{"compound": "silicon (001) (clean, 2x1 reconstruction)", "system": "band of the Ge-H stretch of GeH bonded to three Si (one mode per cell) at the reacting site after the step PH3(g) → PH2* + H* (at the two atoms of one dimer (bare Si and bare Ge)), computational cell 2.4 nm² in area", "method": "rev-vdW-DF2", "remark": "not checked against measurements; the product may have lower forms", "infrared intensity (per cell, field normal to the surface) [km/mol]": 19}
{"compound": "amorphous SiO2 bearing 2.1 O-bound trimethylsilyl (TMS) groups and 2.1 OH per square nanometer", "system": "band of the antisymmetric Si-O stretch of O bonded to two Si (the 3rd highest in wavenumber of 3 such; one mode per cell), computational cell 1.5 nm² in area", "method": "DFT (PBEsol)", "remark": "not checked against measurements; one small patch, and a learned potential made the glass", "infrared intensity (per cell, field normal to the surface) [km/mol]": 49}